Simulation summary

Within r2SCAN, the (100) surface plane of ZrNi2Ge2 (P4/nmm, No. 129) (3.8 Å thick film) is found to have a mean distance to the closest neighbouring atom of 2.363 Å, a slab thickness between the outermost nuclei of 2.733 Å and a shortest nearest-neighbor distance of 2.271 Å. Within r2SCAN, a neutral Ge vacancy in Ta2Ge (I4/mcm) (24-atom cell) is found to have an average nearest-neighbor outward relaxation at the defect site of -0.110 Å and a max. displacement of host atoms of 0.141 Å. Within HISS+SOC, the (10-10) surface plane of RhKSe2 (P-3m1, No. 164) (6.6 Å thick film) is found to have a CBM depth below vacuum of 3.84 eV. cupric sulfide (F-43m, No. 216) was studied in PBEsol, where its length of lattice vector a equals 5.129 Å, its crystallographic density D_x equals 4.707 g/cm3, its mean distance to the closest neighbouring atom equals 2.221 Å and its average distance between Cu and its 4 nearest neighbours equals 2.221 Å. As measured, CuS (P63/mmc) has a density of 4.6 g/cm³ (288 to 298 K). As measured, CuS (zincblende, F-43m) has a = 5.387 Å (film, electron diffraction). MnRbCsI6 (F-43m, No. 216) was studied in HSE06, where its average volume per atom equals 42.4 Å³ per atom. The (11-20) surface plane of PbAgLa (P6_3mc, No. 186) (4.9 Å thick film) was studied in SOGGA (remark: doubtful: it includes the strain energy of another functional's geometry), where its surface energy per unit area equals 1.03 J/m². Within HSE06, ordered Hf0.8Ti0.2C (I4/m, No. 87) (remark: doubtful: it includes the strain energy of another functional's geometry) is found to have a formation energy of -1.01 eV per atom. Within HSE06, ScLuLa4O9 (Cm, No. 8) is found to have a length of lattice vector a of 18.84 Å, a b-axis lattice constant of 3.935 Å and a length of lattice vector c of 6.461 Å.